Within r2SCAN, rhombohedral AlMn3Ti4 (R-3m, no. 166) is found to have a volumetric mass density of 5.13 g/cm3, an atomization energy per atom of 4.15 eV/atom and a DOS(EF) of 1.014 per eV per atom. In experiments on AlN (P63mc), the cohesive energy is 5.76 eV per atom (heats of formation). In experiments on AlN (point group 6mm, P63mc), the density is 3.26 g/cm³. zinc blende aluminium nitride was studied in r2SCAN, where its volumetric mass density equals 3.26 g/cm3, its E_hull (compound itself excluded from the hull) equals 24 meV atom⁻¹ and its atomization energy per atom equals 5.80 eV/atom. Within r2SCAN, orthorhombic Mn2NiLaN3 (Cmcm, no. 63) is found to have a volumetric mass density of 6.89 g/cm3, an E_hull (compound itself excluded from the hull) of 63 meV atom⁻¹, an atomization energy per atom of 4.96 eV/atom and a DOS(EF) of 0.18 per eV per atom. Within r2SCAN+D4, monoclinic C16H8N4Se (P21, no. 4) is found to have a volumetric mass density of 1.83 g/cm3 and an E_hull (compound itself excluded from the hull) of 279 meV atom⁻¹. orthorhombic GaCuP (Pmm2, no. 25) was studied in r2SCAN+rVV10, where its volumetric mass density equals 5.34 g/cm3, its E_hull (compound itself excluded from the hull) equals 28 meV atom⁻¹, its atomization energy per atom equals 3.89 eV/atom and its DOS(EF) equals 0.12 per eV per atom. When ZrO2 (monoclinic, P21/c) is measured, the cohesive energy is 7.562 eV per atom (0 K). When ZrO2 (tetragonal, P42/nmc) is measured, the density is 6.1 g/cm³ (theoretical density). t-zirconium(IV) oxide (nonmagnetic calculation) was studied in r2SCAN+rVV10, where its volumetric mass density equals 6.09 g/cm3 and its atomization energy per atom equals 7.67 eV/atom. Within r2SCAN, ZnGa2SiN4 (I-42m) is found to have a volumetric mass density of 5.56 g/cm3, an E_hull (compound itself excluded from the hull) of 11 meV atom⁻¹ and an atomization energy per atom of 4.67 eV/atom. Co2Al2S5 (C2) was studied in r2SCAN+rVV10, where its volumetric mass density equals 3.11 g/cm3, its E_hull (compound itself excluded from the hull) equals 39 meV atom⁻¹ and its atomization energy per atom equals 4.55 eV/atom.